DFT results

Crystal, Case, Theory, Remark, ¹¹⁵In NQCC (C_Q) [MHz]
amorphous InGaZnO4 of low density (5.24 g/cm³), "In atom (bonded to 4 O; 3.59 Å from the defect) at an O vacancy holding one H (charge -1; as H on metal; the missing O was bonded to 2 In, 1 Ga and 1 Zn; nearest metals Zn at 1.8 Å, Ga at 1.9 Å, In at 2.0 Å, In at 2.6 Å and In at 3.8 Å)", LAK on r²SCAN geometries, "such values missed their lab check, which had only other elements; a learned potential made the glass; it may ionize in a larger cell; metals trap two of the electrons, and in HSE06 such forms are almost never as stable as charge +1", 275